Simulation summary

We ran SCAN+rVV10 on MgTe4Y2(010) in C2/m, No. 12 (10.6 Å thin film) and found that its EA is 3.82 eV.
We ran HISS on F6LiV(100) in C2/m, No. 12 (11.3 Å thin film) and found that its EA is 6.84 eV.
We ran r2SCAN meta-GGA on a slab model of the (11-20) surface of As2HfMg (thickness t ≈ 8 Å (ordered-cell indices)) and found that its EA is 4.19 eV.
When Be3O4Zn(100) in I-42m, No. 121 (8.0 Å thin film) is calculated with r2SCAN meta-GGA, the EA is 6.10 eV.
We ran DFT (PBEsol) on Cd2Se3Zn(10-10) in P31m, No. 157 (6.3 Å thin film) and found that its EA is 3.97 eV.
When Pb3Se5Sn2(11-20) in R-3m, No. 166 (8.5 Å thin film) is calculated with MVS, the EA is 3.45 eV.
We ran vdW-DF2 on CdTe3Zn2(010) in Imm2, No. 44 (19.7 Å thin film) and found that its EA is 4.45 eV.
When an isolated sheet of At2Sn in P63mc, No. 186 (layer number N = 1) is calculated with DFT (PBEsol), the EA is 3.94 eV.
When the (010) surface of BaSr4O5 in C2/m (7.3 Å film) is calculated with DFT-LDA, the EA is 0.57 eV.
When an isolated sheet of As2Ge2Sr in R-3m, No. 166 (3-layer slab) is calculated with MGGAC, the EA is 3.82 eV.
We ran HSE06 hybrid DFT on Cl6LuNa3(10-10) in R-3, No. 148 (8.1 Å thin film) and found that its EA is 1.90 eV.
When the (11-20) surface of NaO in P63/mmc (5.5 Å film) is calculated with HISS, the EA is 1.09 eV.
When F4MgMn(001) in C2/c, No. 15 (3.6 Å thin film) is calculated with HISS, the EA is 2.10 eV.
When Ag2Se3Si(100) in Cmc21, No. 36 (12.0 Å thin film) is calculated with revTPSS, the EA is 4.07 eV.
When Al3As3InSb(11-20) in P3m1, No. 156 (4.2 Å thin film) is calculated with N12-SX, the EA is 3.26 eV.
We ran HSE06+D3 on an isolated sheet of GaHgITe in P3m1, No. 156 (3-layer slab) (remark: doubtful) and found that its EA is 3.62 eV.